Computed values

formula, system, functional, remark, result
OH-terminated amorphous Al₂O₃ (7.2 OH nm⁻²), "reaction O-H* + AsH3 → O-AsH2* + H2, 1.11 nm² slab cell, gas phase at 10 Pa", transition-state theory on HSE06-D3(BJ)//r2SCAN+rVV10, "not checked against measurements; a product has no bond to the surface, and might desorb; includes a surface proton's move; one patch of a glass that a learned potential made; the slab has a lower form", log10 of the first-order rate constant for desorption of the gaseous product in s⁻¹ at 250 °C 12.8
OH-terminated amorphous SiO₂ (4.1 OH nm⁻²), "reaction [C4H10O2Si]H* + Ru(EtCp)2 → [C4H10O2Si]Ru(EtCp)* + EtCpH (Ru(EtCp)2 = bis(ethylcyclopentadienyl)ruthenium) at a full inhibitor layer of butyltrihydroxysilane (bound by Si(nBu)(OH)3 + H* → SiC4H11O2* + H2O; 2.8 per nm²), 1.45 nm² slab cell, gas phase at 10 Pa", transition-state theory on r2SCAN+rVV10, not checked against measurements; one patch of a glass that a learned potential made; the slab has a lower form; with estimated vibrations, log10 of the first-order rate constant for desorption of the gaseous product in s⁻¹ at 250 °C 3.5; log10 of the reactive sticking probability at 250 °C -20.1
"amorphous Si3N4 with 4.3 NH2 and 4.3 NH per nm², carrying the product of Ru(chd)(CO)3 → Ru(chd)(CO)2* + CO", "reaction Ru(chd)(CO)2* + H2 → Ru(chd)(CO)2(H2) (which leaves the surface), 1.16 nm² cell, gas at 10 Pa", transition-state theory on r2SCAN+rVV10, not checked against measurements; its edge-sharing tetrahedra may be unusually reactive; one patch of a glass that a learned potential made; the slab has a lower form, log10 of the first-order rate constant for desorption of the gaseous product in s⁻¹ at 250 °C 12.4; log10 of the reactive sticking probability at 250 °C -7.9
OH-terminated amorphous TiO₂ (4.1 OH nm⁻²), "reaction O-H* + MoCp2H2 → O-MoH(C5H5)2* + H2 (MoCp2H2 = bis(cyclopentadienyl)dihydridomolybdenum), 1.46 nm² slab cell, gas phase at 10 Pa", transition-state theory on optB88-vdW//r2SCAN+rVV10, not checked against measurements; one patch of a glass that a learned potential made, log10 of the first-order rate constant for desorption of the gaseous product in s⁻¹ at 250 °C 12.4